Crystal, Symmetry, Case, Functional, Remark, Result
Mn2IrO4 (manganese iridium oxide), P2/m, -, PBEsol+DMFT, -, long-time d-shell moment in the paramagnet (maximum over sites) 4.804 Bohr magnetons; largest instantaneous d-shell magnetic moment 4.825 Bohr magnetons
CuAu-I-type PtMn, -, +3% biaxial (100) strain at constant perpendicular cell length, AM05, -, magnetic moment 0.00 Bohr magnetons per atom
Nb-Mo-Pd compound Nb6MoPd, Pmmm, -, r²SCAN, -, density 9.115 g/cc; mean nearest-neighbour distance 2.808 Å
La5Ag4Si (lanthanum silver silicide), P4/mmm, -, PET-OMAD-S (machine-learned potential), without LO-TO splitting, highest phonon wavenumber at q = 0 (without LO–TO splitting) 234 cm^-1
Mg2La2Sb2N, I4/mmm, -, GGA-PBEsol, -, formation enthalpy -1.04 eV/atom
Ge7Si, P-4m2, +2% [100] uniaxial strain, GFN1-xTB (tight binding), -, strain energy per atom 2.426 meV/atom; axial stress under uniaxial loading (tensile positive) 1.595 GPa
Mg-Pd-Ag compound MgPd2Ag, Fm-3m, -, GGA-PBEsol, -, bulk modulus K 131 GPa
AuAg, P21/m, -, GGA-PBEsol, -, bulk modulus K 145 GPa